With DFT (PBEsol), we obtain for Ti$_{8}$In (I4/mmm) (remark: without LO-TO splitting) a top zone-centre optical mode of 261 cm⁻¹.
With rVV10, we obtain for Bi$_{2}$OS$_{2}$ (P4/nmm) (ε$_{biax}$ = +3% in the (110) plane, all other strains zero) (remark: without LO-TO splitting) a top zone-centre optical mode of 427 cm⁻¹.
Calculations on pyrite-type TiO2 (Pa-3) with MACE-MPA-0 (machine-learned potential) (remark: without LO-TO splitting) yield a top zone-centre optical mode of 642 cm⁻¹. Measurements on TiO2 (rutile, P42/mnm) find a highest zone-centre phonon of 826 cm⁻¹ (single crystal, B2g mode).
With DFT (LDA), we obtain for Co$_{3}$Ni (Pm-3m) (remark: without LO-TO splitting) a top zone-centre optical mode of 271 cm⁻¹.
With DFT (PBEsol), we obtain for VMoP$_{2}$ (P-3m1) (remark: without LO-TO splitting) a top zone-centre optical mode of 451 cm⁻¹.
With DFT (PBEsol), we obtain for KMg$_{4}$SbBi$_{2}$ (P4/mmm) (remark: without LO-TO splitting) a top zone-centre optical mode of 264 cm⁻¹.
With DFT (PBEsol), we obtain for CaInO2I (C2/m) (remark: without LO-TO splitting) a top zone-centre optical mode of 540 cm⁻¹.
With SevenNet-0 (machine-learned potential), we obtain for MoPdNi$_{2}$Ge$_{2}$ (P4mm) (remark: without LO-TO splitting) a top zone-centre optical mode of 250 cm⁻¹.